Simulation summary

crystal & symmetry & system & method & DOS within ~0.4 eV of E$_F$ [states/eV per atom] \\
\hline
monoclinic CoAl$_5$ & No. 10 & Vac$_\text{Al}^{0}$ (next to 10 Al and 2 Co), supercell of 36 atoms & r2SCAN & 0.396 \\
hexagonal LaPd$_5$ & No. 191 & - & RPBE & 0.698 \\